First-principles data

Crystal, Space group, System, Theory, Remark, Result
monoclinic ordered CdS0.2Te0.8, Cm, "bismuth on the tellurium site (site 1 of 4), 1 out of 12", DFT-LDA, "doubtful: the moment doesn't fit the electron count, so bands are partly filled on this k-mesh", net spin moment of the cell 0.555 μB; largest spin moment on one atom 0.085 μB
trigonal Ga5AlN6, P31m, "(10-10) surface plane, 9.5 Å thick film", DFT (r2SCAN), -, ionization potential 6.1 eV
Si2SnGe, Pmm2, "neutral Si vacancy (next to 4 Sn), 24-atom cell", DFT (PBEsol), -, calculated gap between filled and empty levels 0.000 eV
2H-CuGaO2, P6_3/mmc, "(11-20) surface plane, 4.5 Å thick film", MACE-MPA-0 (machine-learned potential), -, surface energy 1.0 J/m2